Calculated properties

[AM05] Al2Co3Fe in P4/mmm: largest spin moment on one atom = 2.756 μB
[HISS] NbGaF6 in P312, neutral F vacancy, 24-atom cell (remark: doubtful: differences from other cells or methods may come from unequal k-meshes, smearings or other settings): largest spin moment on one atom = 0.538 μB
[rVV10] LiVSi2O6 in C2/c: largest spin moment on one atom = 1.797 μB
[hybrid DFT (HSE06)] Ga7FeN in I4mm: largest spin moment on one atom = 3.182 μB
[DFT (PBEsol)] Np3ThO4Se4 in I4mm: largest spin moment on one atom = 3.185 μB, energy of mixing from NpOSe and ThOSe in the P4/nmm structure = 33.37 meV/atom
[DFT (PBEsol)] Ga6CrLa2 in Fm-3m (remark: not the ground state): largest spin moment on one atom = 1.890 μB, Poisson's ratio (Hill average) = 0.267, longitudinal speed of sound in a polycrystal = 4.384 km/s, transverse speed of sound in a polycrystal = 2.470 km/s, elastic Debye temperature = 304.0 K
[PBEsol+U] Ca2AlCrF10 in P-1: largest spin moment on one atom = 2.795 μB
[HLE17] GeBrAt in P3m1, neutral Va_{At}, calculated in a cell of 27 atoms: largest spin moment on one atom = 0.118 μB
[DFT (PBEsol)] double perovskite WNiCa2O6, (010) surface plane, 11.0 Å thick film: largest spin moment on one atom = 1.535 μB
[N12] Pd2CrO6 in C2/m, 2D form, thickness of 2 layers: largest spin moment on one atom = 1.957 μB
[r2SCAN+rVV10] MoNaF6 in Fm-3m, (001) surface plane, 8.4 Å thick film: largest spin moment on one atom = 0.584 μB
[r2SCAN+rVV10] FeBaTeO6 in P312, neutral Te_{i}, calculated in a cell of 27 atoms: largest spin moment on one atom = 3.968 μB
[DFT-LDA] NaHCN2 in Pbcm, Ga_{C}, substituted fraction x = 1/8 (remark: doubtful: the result may have an error that comes from the set-up or the analysis): largest spin moment on one atom = 0.186 μB
[WC] VSc3O6 in R-3: largest spin moment on one atom = 1.804 μB
[DFT (r2SCAN)] GeCu2O4 in C2/c, Ag_{Cu}, substituted fraction x = 1/8: largest spin moment on one atom = 0.685 μB
[HSE12] Sn4Ge4AsO15 in Imm2: largest spin moment on one atom = 0.474 μB
[TM] Ir2K3O6 in R-3, neutral Va_{Ir} (site 1 of 3), calculated in a cell of 44 atoms (remark: doubtful: differences from other cells or methods may come from unequal k-meshes, smearings or other settings): largest spin moment on one atom = 1.192 μB
[HSE12] Ag2Mn2AsS6 in C2/m (remark: not the ground state): largest spin moment on one atom = 3.604 μB
[DFT (r2SCAN)] Rb5NaO2Te in P4/mmm, neutral Rb vacancy (12-fold site), 36-atom cell: largest spin moment on one atom = 0.413 μB
[r2SCAN+D3(BJ)] V8O19N in P1: largest spin moment on one atom = 0.627 μB
[HSEsol] Nb3ReSe8, sheet: largest spin moment on one atom = 0.426 μB
[HSE06+D3(BJ)] VRbOI4 in C2/m: largest spin moment on one atom = 1.386 μB
[r2SCAN+rVV10] Cs2KIrF6 in Fm-3m, Cd substituting for Ir, 1 in 4 (remark: doubtful: the run may have ended in a false, metastable or unconverged electronic or spin state): largest spin moment on one atom = 0.205 μB
[r2SCAN+rVV10] AlFeSr2O6 in P4/mmm, Ge_{Al}, substituted fraction x = 1/4: largest spin moment on one atom = 2.889 μB